First-principles data

When Mo6ZnP (space group #200) is calculated with RPBE (remark: −1.76 eV and −1.46 eV on other faces), the RPBE-calculated nitrogen adsorption energy ΔE_N* is -1.78 eV.